{"compound": "Li2AuSiO4", "space_group": "C2/c, #15", "method": "r2SCAN meta-GGA", "modulus of rigidity (G) [GPa]": 39, "Young's modulus [GPa]": 103}
{"compound": "MnFe2B2", "space_group": "Cmmm, #65", "method": "r2SCAN meta-GGA", "largest site-resolved magnetic moment [Bohr magnetons]": 3.30, "saturation magnetisation μ_0M_s [T]": 1.77, "absolute spin polarisation at the Fermi level [%]": 67, "energy of the lowest non-ferromagnetic order relative to the ferromagnetic state [meV per magnetic atom]": 45}
{"compound": "CoAl2Si", "space_group": "Cmcm, #63", "method": "r2SCAN meta-GGA", "ρ_calc [g/cc]": 4.13, "signed distance to the hull of all other phases (positive above) [meV atom⁻¹]": 81, "cohesive energy (E_coh) [eV atom⁻¹]": 4.42, "electronic DOS g(EF) [per eV per atom]": 0.41}
{"compound": "ScV6O8", "space_group": "I-42m", "system": "element: Li", "method": "the filling of voids (a learned potential's choice of filling)", "moles of Li atoms taken up per mole of host formula units": 1}